First-principles data

r2SCAN predicts that Ti2IrGe2 in P4/mbm, #127 has a density of electronic states g(E) within roughly 0.2 eV on either side of the Fermi level of 0.537 states/eV per atom.
PBEsol predicts that ZrCu2Sn in P63/mmc (-1.2% biaxial strain in the (0001) plane) has a volume of 16.3 Å³/atom.
PET-OMat-S (machine-learned potential) gives Nb2Ir3Co3 in P-6m2, #187 a lowest optical phonon frequency at Γ (imaginary shown as negative) of 109.8 1/cm.
r2SCAN predicts that Sc4FePd in P4/mmm, #123 (remark: doubtful: it includes the strain energy of another functional's geometry) has a formation energy per atom of -0.25 eV per atom.